First-principles data

formula	space group	method	ΔHf [eV atom⁻¹]	lab value
Bi2O5Se	Cc	r2SCAN+rVV10	-1.23	Bi2O5Se (Aem2): formation enthalpy -902.5 kJ/mol, or -1.169 eV/atom (polycrystal, 298.15 K, solution calorimetry)
Mn2RhZn	I4/mmm	r²SCAN	-0.33	-